- GaAlSb2 (space group P-4m2), Be on Ga's site, an ordered alloy: DD-RSH-CAM (remark: this method missed its lab check) most positive stable charge state 0.00 e, lower end of the stable charge-state range -1 e
- gaseous SeOF4, name: tetrafluorooxoselenium: binary-encounter-Bethe (BEB) theory on G0W0 levels//ωB97X-D3(BJ) (remark: this method missed its lab check) total electron-impact ionization cross section at the peak 8.79 Å²
- slab of hexagonal wurtzite Al0.75Y0.25N(0001) in contact on both sides with the B-terminated surface of short-circuited ZrB2(0001) electrodes, 8 cation planes thick, ordered alloy with zigzag chains of the rarer cation, AlB2-type ZrB2 strained to fit the film, abrupt single-domain model, at the interface that the polarization points toward: r2SCAN+rVV10 (remark: not checked against measurements; the electrode is strained by up to 5.6%) areal density of Al(film)–B(electrode) contacts 8.1 per nm², d_min(Al_film–B_electrode) 2.27 angstrom, mean separation of film Al and electrode B atoms in contact across the interface 2.29 angstrom, areal density of Y(film)–B(electrode) contacts 10.7 per nm², d_min(Y_film–B_electrode) 2.50 angstrom, mean separation of film Y and electrode B atoms in contact across the interface 2.90 angstrom
- aniline adsorbed on bare diamond(100), with symmetric dimers (2×1), coverage 0.99 per nm², intact: ωB97M-V//r2SCAN+rVV10 (remark: the same calculation in r2SCAN+rVV10 missed its lab check) adsorbate binding energy Eb (more negative = stronger binding) -6.35 eV
- MgO (space group Fm-3m), Na on Mg's site next to a vacancy of Mg, charge 0, spin 3/2, about Cs symmetry: PBEsol on HSE06 geometries integrated spin density summed over all Mg sites -0.03 electrons, integrated spin density summed over all Na sites 0.00 electrons, integrated spin density summed over all O sites 3.03 electrons
- W2C (space group P-31m), K replacing W: DFT (r2SCAN) (remark: not checked against measurements) solution energy of K relative to bulk K and bulk W 5.27 eV
- gaseous AgC17H34O2P in the saturated vapor over solid Ag2(thd)2(PEt3)2, molecular crystal, space group P-1, 2 formula units per primitive cell: rev-vdW-DF2 (remark: this method missed its lab check on differences between like compounds; melting and decomposition are ignored; this method overstates metal-organics' vapor pressures, on average over tenfold; a very soft mode may overstate the entropy and pressure; this functional's sublimation energies depend on the pseudopotentials) mole fraction x at the 1 Torr vapor-pressure temperature 1
- gaseous ReO, name: rhenium monoxide: binary-encounter-Bethe (BEB) theory on G0W0 levels//ωB97X-D3(BJ) (remark: not checked against measurements; a ground state's spin is unsure; lacks the spin-orbit correction) total electron-impact ionization cross section at the peak 7.79 Å², electron energy at the ionization cross section maximum 70 eV
- bare α-quartz SiO2(0001) with surface bonds closed into ≡Si–O–Si≡ bridges, one impact of a neutral 25 eV Ar atom, incident along the normal, aimed at a point 0.1 Å from the highest Si atom, on a line that passes 1.57 Å from O at the top and 1.51 Å from O 0.1 Å below the top, slab at 0 K, depths below the host's highest atom, negative above it: r2SCAN molecular dynamics (remark: one trajectory, not a mean) projectile depth after 57.5 fs -1.48 angstrom, projectile depth after 74 fs -2.08 angstrom
- monoclinic ZrO2 (space group P21/c), defect pair of C replacing O and Nb replacing Zr, charge -2, spin 1/2, on the O site with 4 Zr at a mean 2.21 Å, about C1 symmetry, nucleus: Zr with 7 O at 2.06 to 2.27 Å, 3.46 Å from the atom with the most spin: hybrid DFT (HSE06) (remark: hardly checked against measurements for such a metal; the isotropic part is numerically unsure by about 3 MHz; the isotropic part lacks core polarization) ⁹¹Zr principal hyperfine coupling constant of smallest magnitude -5.12 MHz, ⁹¹Zr hyperfine interaction tensor eigenvalue of second-largest magnitude -5.69 MHz, ⁹¹Zr principal hyperfine coupling constant of largest magnitude -6.06 MHz
- gaseous GeHEt2, name: diethylhydridogermanium: binary-encounter-Bethe (BEB) theory on G0W0 levels//ωB97X-D3(BJ) (remark: not checked against measurements) 50 eV total electron ionisation (EI) cross-section 16.2 Å², 70 eV total electron ionisation (EI) cross-section 16.7 Å², 100 eV total electron ionisation (EI) cross-section 15.9 Å², 200 eV total electron ionisation (EI) cross-section 12.1 Å², 500 eV total electron ionisation (EI) cross-section 6.91 Å², 1000 eV total electron ionisation (EI) cross-section 4.14 Å²
- wurtzite ZnO (space group P63mc), Co on Zn's site, charge +1, 4 unpaired electrons, no free-carrier scattering, 1e20 defects/cm³: r2SCAN + T-matrix and Boltzmann transport (remark: this method missed its lab check on dopants that give free carriers; the defect's scattering is probably a little low; leaves out scattering by the defect's spin or reorientation; the change in the bonds probably reaches beyond the atoms calculated; the longest shear waves are probably too slow) average inverse relaxation time for phonon-defect scattering at 0.5 THz (force-constant change ΔK only) 0.0077 ns⁻¹, average inverse relaxation time for phonon-defect scattering at 1 THz (force-constant change ΔK only) 0.097 ns⁻¹